Cu2CdSiS4 [Pmn21]
functional: r²SCAN
electron effective mass m*: 0.24 m_0

InTeCl [C2/m, monoclinic]
functional: r2SCAN+rVV10
electron effective mass m*: 0.40 m_0

LiAl7Si2N10 [P2_1, monoclinic]
functional: r²SCAN
electron effective mass m*: 0.46 m_0

MgSc2O4 [Pnma, orthorhombic]
functional: r²SCAN
electron effective mass m*: 2.13 m_0

Zr3Rh2IrBi3 [P3m1, trigonal]
functional: r2SCAN+rVV10
electron effective mass m*: 0.46 m_0

LiYI4 [P2/m, monoclinic]
functional: r2SCAN+rVV10
electron effective mass m*: 0.82 m_0

AuI [Cmme]
functional: r²SCAN
electron effective mass m*: 0.53 m_0

Lu3Al5C6 [P31m, trigonal]
functional: r2SCAN+rVV10
electron effective mass m*: 0.38 m_0